First-principles data

Cr3Fe3Ga2C2 (space group P-4m2) | RPBE | average DOS within approximately ±0.2 eV of the Fermi level 0.769 states/eV per atom | spin polarization near E_F -32.15 % | largest single-site spin moment (m_max) 1.650 μ_B
Rb₂WO₄ (space group #227) | r2SCAN | calculated lowest direct bandgap 5.145 eV
V₃Fe₈CdO₁₆ (space group #25) | r2SCAN | net magnetization 0.10 μB/atom
MgGaSe₂I (space group #10) | GW (G0W0 from PBE) | calculated band gap 1.29 eV